{"compound": "ScInO3", "space_group": "Ibca", "method": "r2SCAN", "hydrogenic donor binding energy [meV]": 37.9, "donor Bohr radius [angstrom]": 14.3, "static dielectric constant for point-charge screening": 13.2}
{"compound": "BiHo5Ni2", "space_group": "I4/mcm, No. 140", "method": "r2SCAN", "ρ_calc [g cm⁻³]": 9.86, "decomposition energy (negative if stable) [meV atom⁻¹]": 19, "electronic DOS g(EF) [per eV per atom]": 0.80}
{"compound": "CuGaS4Zn2", "space_group": "I-4, No. 82", "method": "HSE06", "calculated smallest direct gap [eV]": 2.46, "ρ_calc [g cm⁻³]": 4.19, "decomposition energy (negative if stable) [meV atom⁻¹]": 5}
{"compound": "Al3Dy2Fe14", "space_group": "R-3m, No. 166", "method": "r2SCAN", "formation energy per atom [eV/atom]": -0.06}
{"compound": "iron monoaluminide", "space_group": "P4/mmm, No. 123", "system": "(110) facet", "method": "r2SCAN", "E_vac − EF [eV]": 4.52}
{"compound": "Hg8Cd3RuTe12", "space_group": "P1", "method": "r2SCANh", "maximum magnetic moment on an individual atom [Bohr magnetons]": 1.10, "magnetization [T]": 0.02}
{"compound": "Fe5Co", "space_group": "Cmmm", "method": "r2SCAN", "elongation of the Wulff shape": 1.02, "flatness of the crystal's equilibrium form": 1.006, "average surface energy γ_avg of the Wulff particle [J/m²]": 2.67, "formation energy E_f of 5 nm NPs [eV/atom]": 0.151, "equilibrium crystal shape (ECS) sphericity Ψ": 0.98}
{"compound": "Er4GeSe3", "space_group": "I4/mmm, No. 139", "method": "r2SCAN+rVV10", "elongation of the Wulff shape": 1.04, "flatness of the crystal's equilibrium form": 1, "average surface energy γ_avg of the Wulff particle [J/m²]": 0.88, "formation energy E_f of 5 nm NPs [eV/atom]": -1.688, "equilibrium crystal shape (ECS) sphericity Ψ": 0.82}
{"compound": "B2 TiCo", "space_group": "Pm-3m", "system": "(110) surface", "method": "r2SCAN", "remark": "on (110), next to Co and Ti", "dissociative chemisorption energy of H2O with fragments on neighbouring sites at the r²SCAN level [eV]": -2.98}
{"compound": "CDy2O5", "space_group": "Cmcm, No. 63", "method": "r2SCAN", "bulk modulus K [GPa]": 146}
{"compound": "Ge2O6Zr", "space_group": "P-31m, No. 162", "system": "(10-11) facet", "method": "G0W0 from r2SCAN, with the vacuum from r2SCAN", "EA (G0W0, most stable surface) [eV]": 3.38, "ionisation potential of the most stable crystal face from one-shot GW [eV]": 9.27}
{"compound": "ilmenite-type ZnGeO3", "space_group": "R-3", "method": "DD-RSH-CAM with spin-orbit coupling", "calculated DD-RSH-CAM Eg(min. direct) − Eg(fundamental) [eV]": 0.21}
{"compound": "ScHf5N4", "space_group": "C2/m", "system": "dilute Tc solute", "method": "r2SCAN", "enthalpy of solution of Tc substituting for Hf [eV]": 1.59, "heat of solution of technetium on the hafnium sublattice at the solubility limit [eV]": 2.48, "ΔV per Tc-for-Hf substitution [Å3]": -6.5}
{"compound": "orthorhombic Ag3Sn", "system": "(001) facet", "method": "PBEsol", "surface energy per unit area [J/m²]": 0.76}
{"compound": "CaI6K4", "space_group": "R-3c, No. 167", "method": "HSE06", "calculated smallest direct gap [eV]": 4.89}
{"compound": "CuPdS2", "space_group": "P4_2/mmc, No. 131", "method": "r2SCAN", "G-modulus [GPa]": 17, "Young's modulus [GPa]": 48}